Calculated properties

With HSE06 on r2SCAN geometries, we obtain for an O atom (bonded to 3 In; 1.97 Å from the defect) at interstitial H (charge +1; as a hydroxyl; nearest metals In at 2.5 Å, In at 2.7 Å, In at 2.9 Å, In at 3.2 Å and In at 3.3 Å) in a-In-Ga-O (cation ratio In:Ga = 3:1) (remark: such values missed their lab check; a learned potential made the glass) a ¹⁷O quadrupolar coupling constant C_Q of 4.86 MHz.
Calculations on an ordered monolayer of the phosphonic acid C6H7O3P (R-PO(OH)2 → RPO3* + H2, R = phenyl) on bare Al(111) (4.84 molecules per nm², 2 per cell) with r2SCAN+rVV10 on rev-vdW-DF2 geometries (remark: not checked against measurements) yield a bare-substrate work function of 4.17 eV.
With HSE, we obtain for a Ga-on-Al substitution adjacent to a C-on-O substitution in alpha-aluminium oxide (charge +1, spin 1/2, about C1 symmetry, nucleus: O with 3 Al at 1.81 to 1.98 Å and 1 Ga at 2.08 Å, 2.56 Å from the atom with the most spin) (remark: this charge is never the stable one) an oxygen-17 hyperfine interaction tensor eigenvalue closest to zero of -9.15 MHz, an intermediate-magnitude principal value of the ¹⁷O hyperfine tensor of -9.19 MHz, a ¹⁷O principal hyperfine coupling constant (largest in magnitude) of -40.4 MHz and a core contribution to the ¹⁷O Fermi contact term of 8.33 MHz.
Calculations on N at an interstitial site adjacent to a Zr-on-Hf substitution in monoclinic hafnium dioxide (charge 0, spin 1/2, about C1 symmetry, nucleus: Zr with 7 O at 2.05 to 2.32 Å and 1 N at 2.73 Å, part of the defect, 2.73 Å from the atom with the most spin) with DD-PBE0 on HSE06 geometries (remark: this charge is never the stable one) yield a ⁹¹Zr quadrupole coupling constant C_Q of -40.7 MHz and a local spin population from Voronoi analysis of 0.004 electrons.
Calculations on the reaction CH3OH* → CH2OH* + H* on Ru(10-15) precovered with 2.4 Me-amd per nm² (1.69 nm² cell, Me-amd: N,N'-dimethylacetamidinate) with harmonic transition-state theory on optB88-vdW//rev-vdW-DF2 (remark: the same calculation in rev-vdW-DF2 missed its lab check on clean surfaces' barriers; any barrier to entering the layer is left out) yield a decadic logarithm of the reactive sticking coefficient at 300 °C in the absence of blocking by the layer of -3.1.
Calculations on the reaction O-H* + SiH3(NiPr2) → O-SiH3* + HNiPr2 (first ligand exchange) on hydroxylated cubic bixbyite Y₂O₃(111) with 3.1 bridging OH groups per nm² (cell cross-section 1.94 nm² parallel to the surface) with ωB97M-V//r2SCAN+rVV10 (remark: r2SCAN+rVV10 missed its lab check on barriers; a higher saddle may lie on the way; the path ends above the lowest product, and the step's own rise may be far lower) yield an overall reaction barrier, maximum energy rise from any state to a subsequent state, including product desorption of 1.29 eV.
With RPBE//r2SCAN+rVV10, we obtain for the reaction O-BMe2* + O3 → O-BMe(OOOMe)* (oxidant's insertion; following O-H* + BMe3 → O-BMe2* + CH4; the grafted B is bonded to one O of the surface) on low-cristobalite SiO₂(101) with 4.9 single silanol groups per square nanometre (cell cross-section 1.63 nm² parallel to the surface) (remark: not checked against measurements; other bonds change too) a product energy referenced to the separated reactants of -2.34 eV.
With ωB97M-V/SMD//B3LYP-D4, we obtain for the aqueous cleavage of the Si-Si bond of SiH(OH)2-SiH3 (a cluster model of silicon) by water (helped by H3PO4) (3 further explicit waters, etchant at 1 mol/L, direct path with no adduct) (remark: this method missed its lab check) a reactant-complex free energy at 25 °C, referenced to the free reactants of 22.5 kJ/mol, a transition-state free energy relative to infinitely separated reactants at 25 °C (Si–O bond forms as Si–Si bond breaks, with 2 H transfers) of 102.3 kJ/mol and a Gibbs energy ΔG of the post-reactive complex relative to the reactants at infinite separation (25 °C) of -95.4 kJ/mol.
Calculations on an isolated In adatom on the bare RuAl(110) surface (prior to any reaction with the substrate) with r2SCAN+rVV10 (remark: this method missed its lab check; the program warned about an electronic state; the slab's magnetism may be an artefact) yield an adsorption energy relative to the isolated gas-phase atom (positive = exothermic) of 3.52 eV.
Calculations on Cu_i migration along the (0001) twin boundary of WC-structure TaN with r²SCAN (remark: not checked against measurements; a path might leave an antisite behind) yield an excess migration barrier over bulk for the easiest direction of -0.41 eV and a migration barrier in the easiest direction minus the bulk's, plus the segregation energy of -0.44 eV.
With HSE, we obtain for interstitial C near the interface of Al2O3 on 4H-SiC(0001) (1.7 Å into the amorphous Al2O3 from interface 2, the C face, (000-1), of 4H-SiC against Al2O3, bonded to 1 Al + 2 O at charge 0, bonded to 2 Al + 1 O at charge -4) (remark: one site in one model; shallow levels aren't counted; includes a wider rearrangement of the stack; its rebonding leaves an atom further out short of a bond; involves a charge that breaks a bond of the interface's own; the defect moves or rebonds away from this site) a stable charge state q at E_F = E_V (4H-SiC) of 0.00 e and a q(E_F = E_C), 4H-SiC of -4 e.
Calculations on a Sr-on-Ba substitution in tetragonal barium titanium oxide with r²SCAN (remark: the perfect host is probably unstable at 0 K; this charge state isn't settled) yield a d_min(Sr–O), q = +2 of 2.48 Å and an off-centre displacement of the Sr atom at charge +2 of 0.20 Å.
Calculations on Zn/Sb-substituted TiO₂ with the α-PbO₂ crystal structure (1 Ti-site Zn and 2 Ti-site Sb per 16 f.u.) (lowest-energy configuration found, zero stress, space group C2) with r2SCAN+rVV10 (remark: not checked against measurements; the α-PbO2-type cell's phonons weren't tested) yield a min(a, b, c) of 4.557 Å, a second-longest unit-cell edge of 4.925 Å, a largest lattice constant of 5.531 Å, a volume per formula unit of 31.03 Å3 and a largest atomic shift from an ideal position of 0.15 Å.
Calculations on an O atom (bonded to 2 In and 2 Zn; 2.87 Å from the defect) at an O vacancy (charge +2; the missing O was bonded to 2 In and 2 Zn; nearest metals Zn at 2.1 Å, Zn at 2.2 Å, In at 2.3 Å, In at 2.8 Å and In at 3.3 Å) in a-In-Zn-O (cation ratio In:Zn = 1:1) with HSE06 on r2SCAN geometries (remark: such values missed their lab check; a learned potential made the glass) yield a ¹⁷O quadrupolar coupling constant C_Q of 2.42 MHz.
Calculations on a 5-atom Mg cluster on monolayer MoSe2 (lowest heaped or upright form) with r2SCAN+rVV10 yield a minimum Mg-Mg interatomic distance in the cluster of 2.94 Å, a d_min(Se_surf) of 2.79 Å, a Hirshfeld-partitioned net spin moment on the supported cluster of 0.3 μB and a binding energy of the cluster to the surface, relative to the free cluster in the same frozen geometry (positive if bound) of 2.02 eV.
With PBEsol on HSE06 geometries, we obtain for Ir at an interstitial site in 4H-silicon carbide (4H polytype, charge 0, spin 1/2, about C1 symmetry, nucleus: Ir with 3 C at 1.93 to 2.15 Å and 5 Si at 2.14 to 2.60 Å, part of the defect, 1.93 Å from the atom with the most spin) (remark: transition-metal guests' couplings missed their lab check; the orbital term is left out, and may be large; the isotropic part lacks core polarization) an anisotropic ¹⁹³Ir hyperfine constant b (A∥ = a + 2b) of -9.66 MHz.